Simulation summary

Q: What does r²SCAN give for orthorhombic SrPt5Al2 (space group Immm)?
A: The total DOS at the Fermi energy calculated with SOC is 0.31 per eV per atom.

Q: What does r2SCAN+rVV10 give for orthorhombic Sb5Se (space group Imm2)?
A: The total DOS at the Fermi energy calculated with SOC is 0.49 per eV per atom.

Task: estimate the r²SCAN result for LaNiCuSn2 (space group P4/nmm).
Answer: total DOS at the Fermi energy calculated with SOC 0.42 per eV per atom

Task: estimate the r2SCAN+rVV10 result for cubic K2PdPtBr6 (space group Fm-3m).
Answer: total DOS at the Fermi energy calculated with SOC 0.21 per eV per atom

Q: What does r²SCAN give for orthorhombic HfMoGa (space group Imma)?
A: The total DOS at the Fermi energy calculated with SOC is 0.61 per eV per atom.

Task: estimate the r2SCAN+rVV10 result for Ca6RhTe2 (space group P-62m).
Answer: total DOS at the Fermi energy calculated with SOC 0.28 per eV per atom

Task: estimate the r²SCAN result for hexagonal Mn2BiTe (space group P-6m2).
Answer: total DOS at the Fermi energy calculated with SOC 0.24 per eV per atom

Q: What does r2SCAN+rVV10 give for ThReCl (space group P-3m1)?
A: The total DOS at the Fermi energy calculated with SOC is 0.49 per eV per atom.

Task: estimate the r²SCAN result for hexagonal Ta6CrGa2 (space group P-62m).
Answer: total DOS at the Fermi energy calculated with SOC 0.83 per eV per atom

Q: What does r²SCAN give for monoclinic Pd2Pt3Cu4 (space group C2/m)?
A: The total DOS at the Fermi energy calculated with SOC is 0.69 per eV per atom.

Q: What does r²SCAN give for tetragonal Ca2LaSbN (space group P4/mmm)?
A: The total DOS at the Fermi energy calculated with SOC is 0.43 per eV per atom.

Task: estimate the r²SCAN result for monoclinic Mg2Ir2Ge3 (space group C2/m).
Answer: total DOS at the Fermi energy calculated with SOC 0.26 per eV per atom

Q: What does r²SCAN give for La2Ir3CuSb4 (space group P-4m2)?
A: The total DOS at the Fermi energy calculated with SOC is 0.45 per eV per atom.

Task: estimate the r²SCAN result for tetragonal LaNiRhSn2 (space group P4/nmm).
Answer: total DOS at the Fermi energy calculated with SOC 0.47 per eV per atom

Task: estimate the r²SCAN result for hexagonal YCu3Au2 (space group P6/mmm).
Answer: total DOS at the Fermi energy calculated with SOC 0.39 per eV per atom

Task: estimate the r²SCAN result for cubic NiIrCuAl (space group F-43m).
Answer: total DOS at the Fermi energy calculated with SOC 0.45 per eV per atom and cohesive energy with SOC 5.02 eV per atom

Task: estimate the r²SCAN result for tetragonal Y2Ir5P2 (space group P4/mmm).
Answer: total DOS at the Fermi energy calculated with SOC 0.31 per eV per atom and cohesive energy with SOC 6.15 eV per atom

Task: estimate the r2SCAN+U result for tetragonal NiPtNbO6 (space group P4_2nm).
Answer: total DOS at the Fermi energy calculated with SOC 0.43 per eV per atom

Task: estimate the r2SCAN+rVV10 result for monoclinic Co2GeTa4Se12 (space group C2/m).
Answer: total DOS at the Fermi energy calculated with SOC 0.12 per eV per atom

Task: estimate the r²SCAN result for La2RhPt4Sn3 (space group P-4m2).
Answer: total DOS at the Fermi energy calculated with SOC 0.54 per eV per atom

Q: What does r2SCAN+U+rVV10 give for rhombohedral Cs2VI6 (space group R-3m)?
A: The total DOS at the Fermi energy calculated with SOC is 0.87 per eV per atom.

Q: What does r2SCAN+rVV10 give for tetragonal Y2MgSb4 (space group P-4m2)?
A: The total DOS at the Fermi energy calculated with SOC is 0.25 per eV per atom.

Q: What does r2SCAN+rVV10 give for rhombohedral AgSn3Se6 (space group R3)?
A: The total DOS at the Fermi energy calculated with SOC is 0.54 per eV per atom.

Q: What does r²SCAN give for Cs2Pa3OsO12 (space group R-3m)?
A: The total DOS at the Fermi energy calculated with SOC is 0.27 per eV per atom.